| Compound | Symmetry | Case | Functional | Remark | Ionization potential [eV] |
|---|---|---|---|---|---|
| sodium lithium telluride (NaLiTe) | Pnma, #62 | (100) surface, 11.4 Å thick film | r2SCAN | - | 5.6 |
| ZrS2Br2 | - | neutral S on the Br site in a sheet, 30-atom simulation cell | HISS | doubtful | 7.1 |
| lead tin sulfide (PbSn4S5) | I4, #79 | (100) surface, 4.6 Å thick film | AM05 | - | 4.5 |
| magnesium cadmium selenide (MgCd4Se5) | I-4, #82 | (100) surface, 19.1 Å thick film | LDA | - | 5.7 |
| aluminum telluride (Al2Te5) | C2/m, #12 | 2D sheet, 3-layer-thick film | r2SCAN+D4 | - | 5.0 |
| CaLaAgTe3 | P21/m | (010) surface, 8.7 Å film | HSE06 | - | 5.3 |
| ZnSiSb2 | I-42d | (110) surface, 12.8 Å film | LDA | - | 4.8 |
| calcium tin telluride (CaSn2Te3) | - | (001) thin film, approximately 13 Å thick, {110} in cubic notation | optB88-vdW | - | 4.9 |